Calculated properties

With r²SCAN, we obtain for the O_{i}–H_{i} pair in m-HfO2 (minimum-energy configuration at every charge state) (remark: not checked against measurements) an Ω_rel for q = -1 with EF at the valence-band maximum of 6.2 Å^3, a charge-state -1 relaxation volume, Fermi level pinned to the conduction band edge of 5.4 Å^3, a change in formation energy per unit tensile biaxial strain in the (001) plane for charge state -1 with the Fermi level at the valence band maximum of -11 meV/% and a strain derivative of the defect formation energy under uniaxial tension along [100], charge state -1, Fermi level at the VBM of -17 meV/%. Calculations on ordinary oxygen site in the vicinity of the interface of amorphous HfO2 on amorphous In3GaZn2O8 (2.8 Å into the amorphous In3GaZn2O8 from interface 2, total charge +1, reaction: O-H → H on another O, sought towards the channel's middle) with HSE06 + transition-state theory with a kT/h prefactor (remark: one path at one site in one model; the products have a lower arrangement; not checked against measurements) yield a decadic logarithm of the ZPVE-corrected rate constant of the reverse reaction in s⁻¹ at 125 °C of 8.8 and a decadic logarithm of the ZPVE-corrected rate constant of the reverse reaction in s⁻¹ at 400 °C of 10.7. With ωB97M-V//ωB97X-D3(BJ), we obtain for the gas-phase protolysis Pt(CH3)3Cp + HCOOH → Pt(HCOO)(CH3)2Cp + CH4 (remark: this method missed its lab check on transition metals' reaction enthalpies) a ΔH_rxn at 298 K of -27.5 kJ/mol, a ΔrG(100 °C, 1 bar) of -8.1 kJ/mol, a ΔrG(200 °C, 1 bar) of -3.0 kJ/mol, a ΔrG(300 °C, 1 bar) of 2.2 kJ/mol and a ΔrG(400 °C, 1 bar) of 7.4 kJ/mol. Calculations on the reaction C2H5O* + H2 → EtOH + H* at a full inhibitor layer of ethanol (bound by EtOH + OH* → C2H5O* + H2O; 5.6 per nm²) on model native oxide of Cu: Cu2O(100), bridging OH coverage 5.6 per nm² (supercell area 1.43 nm², p_gas = 10 Pa) with transition-state theory on optB88-vdW//r2SCAN+rVV10 (remark: r2SCAN+rVV10 missed its lab check on layers' densities and losses) yield a log10 of the site-normalised net rate (s⁻¹) at 150 °C, parallel reactions not considered of -12.2, a log10 of the site-normalised net rate (s⁻¹) at 250 °C, parallel reactions not considered of -9.3, a log10 of the site-normalised net rate (s⁻¹) at 350 °C, parallel reactions not considered of -7.4 and a log10 of the site-normalised net rate (s⁻¹) at 450 °C, parallel reactions not considered of -6.0. Calculations on the exit-channel complex of the gas-phase RhCl(CO)2 + Si2H6 → Rh(SiH3)(CO)2 + SiH3Cl silylation (multiplicity = 1) with PW6B95-D3(BJ)//ωB97X-D3(BJ) (remark: not checked against measurements) yield a H − H(separated reactants) at 298 K of -133.5 kJ/mol. With r2SCAN ΔSCF on r2SCAN+rVV10 geometries, we obtain for a C atom (in C2H6N; bonded to 3 H and N; one of 2 alike) of the adsorbed product of the step SiMe3(NMe2) → SiMe3* + NMe2* on clean β-Si3N4(0001) surface (adsorbate coverage of 0.67 per nm²) (remark: its lab check passed, but had no case like this; the surface is metastable, as it has a lower form; the product may have lower forms) a C 1s BE (vs. E_vac of the adsorbate-free surface, one-point calibration to experiment) of 290.79 eV. With r2SCAN+rVV10//rev-vdW-DF2, we obtain for the reaction Ru(acac)3(g) + SiH4(g) → RuSi(s) + 3 CH3CHO(g) + 3 C2H4(g) + 3 CO(g) + 1/2 H2(g) (acac: acetylacetonate) (remark: this method missed its lab check, putting depositions too far uphill) a reaction energy (electronic) of 5.25 eV, a free energy change of the reaction at 200 °C, 1 bar of each gas of -1.09 eV, a free energy change of the reaction at 300 °C, 1 bar of each gas of -2.31 eV and a free energy change of the reaction at 400 °C, 1 bar of each gas of -3.52 eV. With RPBE//rev-vdW-DF2, we obtain for the elementary step CH3* + * → CH2* + H* on Ru(10-11) (remark: not checked against measurements) a reaction energy relative to isolated adsorbed species, without coadsorbate interactions of -0.23 eV. With rev-vdW-DF2, we obtain for the surface dissociation step AlHF2* + * → AlHF* + F* on Al/Ni-terminated NiAl(110) (remark: this method missed its lab check) a forward barrier Ea,fwd, referenced to the adsorbed reactant of 0.91 eV and an ETS − E(gas-phase reactant) of -0.99 eV. With r2SCAN with HSE06 band edges, we obtain for the As_{i} defect in tetragonal PbTiO3 [P4mm] (remark: a lower state may be missing; the host's gap is unsure) a charge-state transition level (+3/-1) referenced to the VBM of 2.08 eV and a charge-state transition level (+3/-1) under the CBM of 0.98 eV. With PBE0-D3(BJ)//ωB97X-D3(BJ), we obtain for the gas-phase dissociative ionization e⁻ + TaCl5(PH3) → TaCl4(PH3) + Cl⁺ + 2 e⁻ (remark: not checked against measurements) a 0 K thermochemical threshold energy of 16.62 eV. With ωB97M-V/SMD//B3LYP-D4, we obtain for the first intermediate in the aqueous cleavage of the Ge-N bond of Ge(OH)3-NH2 (a cluster model of the oxidised surface of a nitride of Ge) by F⁻ (3 further explicit waters, etchant at 1 mol/L, associative path; at this point: adduct) a Ge-N Wiberg bond order (bond to the leaving group) of 0.77, an IAO charge on the central Ge atom of 1.70 e, an IAO charge on the leaving N of -0.95 e and a WBI(Ge–F, new bond) of 0.39. Calculations on the rupture by HF in an aqueous medium of the silicon-silicon bond in the SiH(GeH3)2-SiH3 cluster used to model SiGe (3 more waters included explicitly, 1 mol dm⁻³ etchant, proceeds directly with no adduct) with LC-ωPBE-D3(BJ)/SMD//B3LYP-D4 (remark: this method missed its lab check; the change with temperature is unreliable) yield a base-10 logarithm of the per-bond Eyring rate in s⁻¹ at 80 °C and an etchant concentration of 1 mol L⁻¹ of -8.0. Calculations on the loss of O⁻ from TaOI2 on gas-phase electron attachment to leave neutral TaI2 with CCSD(T)//ωB97X-D3(BJ) (remark: not checked against measurements; a ground state's spin is unsure) yield a 0 K thermochemical threshold energy of 6.81 eV. With transition-state theory on optB88-vdW//r2SCAN+rVV10, we obtain for the reaction [C5H9O2]* + MoO2Cl2 → Cl* + [C5H9O2]MoO2Cl at a full inhibitor layer of pivalic acid (bound by tBuCOOH + OH* → C5H9O2* + H2O; 2.8 per nm²) on a-SiO2 (4.1 OH/nm²) (supercell area 1.45 nm², p_gas = 10 Pa) (remark: not checked against measurements; one patch of a glass that a learned potential made; the slab has a lower form; with estimated vibrations) a log10 of the site-normalised net rate (s⁻¹) at 250 °C, parallel reactions not considered of -11.2, a log10 of the site-normalised net rate (s⁻¹) at 400 °C, parallel reactions not considered of -8.9 and a log10 of the site-normalised net rate (s⁻¹) at 550 °C, parallel reactions not considered of -7.3. Calculations on an ordered monolayer of the phosphonic acid C4H11O3P (R-PO(OH)2 → RPO3H* + ½ H2, R = butyl) on clean W(110) (grafting density 4.72 molecules/nm², 1 per simulation cell) with optB88-vdW on rev-vdW-DF2 geometries (remark: not checked against measurements; noisy by about 0.05 eV) yield a bare-substrate work function of 5.07 eV. With PBEsol, we obtain for perovskite SrTiO3 with 1 Ti replaced by Hf in a supercell of 8 formula units (stress-free, space group R3, pseudocubic axes a ≤ b ≤ c) (remark: not checked against measurements; the cell is polar, so this may be a frozen ferroelectric's response; omits the quantum motion that keeps real SrTiO3 non-polar; includes local shifts around the defects) a polarization P from ionic displacements and formal charges of 16.9 μC/cm². Calculations on one N atom replacing one O atom in amorphous In-Ga-Zn oxide (In:Ga:Zn atomic ratio 2:2:1) (O site, original bond lengths 1.89 Å (Ga), 2.08 Å (In), 2.09 Å (In)) with DD-PBE0 (remark: a learned potential made the glass; not checked against measurements, and a related check on crystals missed; a single hole may be bound too weakly; one site in one model) yield a U_eff of -1.09 eV. Calculations on near-interface N_O plus H in an a-HfO2/a-InGaZn4O7 stack (a-InGaZn4O7 side of interface 1, d = 0.5 Å) with TASK (remark: one site in one model; the glass itself may hold the carrier; the passivant doesn't stay bonded at the defect; its depth differs with its charge; the same calculation in HSE06 missed its lab check) yield a Fermi level above the amorphous InGaZn4O7 VBM at which charge states +3 and +2 have equal formation energy of 0.55 eV, a Fermi level above the amorphous InGaZn4O7 VBM at which charge states +3 and 0 have equal formation energy of 0.56 eV and a Fermi level above the amorphous InGaZn4O7 VBM at which charge states +2 and 0 have equal formation energy of 0.57 eV. Calculations on the reaction HF(g) → F(surface) + 1/2 H2(g) on F-adsorbed diamond(100) (θ = 7.9 F/nm², clean starting surface: 2×1, symmetric dimers) (1.01 nm^2 surface supercell) with HSE06//r2SCAN+rVV10 (remark: r2SCAN+rVV10 missed its lab check on metals; r2SCAN+rVV10's magnetism here may be an artefact) yield a mean reaction energy between zero coverage and this coverage of -1.01 eV. With HSE06 on r2SCAN geometries, we obtain for an In atom (bonded to 5 O at 2.04 to 2.38 Å) in low-density a-InGaZnO4 (ρ = 5.24 g/cm³) (defect-free, melt-quenched sample 8) (remark: such values missed their lab check, which had only other elements; a learned potential made the glass) a ¹¹⁵In nuclear quadrupole coupling constant (C_Q) of -172 MHz. Calculations on MoO2Cl2 adsorbed on a full inhibitor layer of butanal (bound by butanal → C4H7O* + ½ H2; 5.6 per nm²) on bare TiN(100) (1.78 nm² cell, gas at 10 Pa) with transition-state theory on rev-vdW-DF2//r2SCAN+rVV10 (remark: not checked against measurements; it binds more strongly between the inhibitors; its electronic state is in doubt; rates may be too high at low temperature; with estimated vibrations) yield a base-10 logarithm of the equilibrium fractional coverage of the intact adsorbate at 400 °C, without reactions of -9.5. Calculations on the reaction AlH(N(CH3)3)* → Al(N(CH3)3)* + H* on Al-terminated RuAl(100) with rev-vdW-DF2 yield an Al–H distance in the transition state, breaking bond of 3.29 Å, a TS imaginary mode frequency with a frozen slab (absolute value) of 386 cm-1, a net charge on the adsorbate at the saddle point (Bader partitioning) of -0.94 e and a ΔZPE‡ (forward) of -0.09 eV. With r²SCAN, we obtain for an In atom (bonded to 7 O; to 6 O without the defect; 3.54 Å from the defect) at an O vacancy (charge +2; the missing O was bonded to 2 In and 1 Zn; nearest metals Zn at 2.0 Å, In at 2.4 Å, In at 2.5 Å, In at 3.4 Å and In at 3.5 Å) in amorphous InGaZnO_x (In/Ga/Zn molar ratio 5/1/3) (remark: such values missed their lab check, which had only other elements; a learned potential made the glass) a ¹¹⁵In nuclear quadrupole coupling constant (C_Q) of 145 MHz and a quadrupole asymmetry parameter η of 0.61.